Calculated properties

RPBE//rev-vdW-DF2 run on surface reaction Ir(cyclo[C(CHCH3)CHCHCHCH])(chd)(ads) → Ir(chd)(ads) + cyclo[C(CHCH3)CHCHCHCH](ads) on Ir(211), chd: 1,3-cyclohexadiene (remark: this method puts whole depositions too far uphill) finished: reaction energy (each species adsorbed separately) = -0.71 eV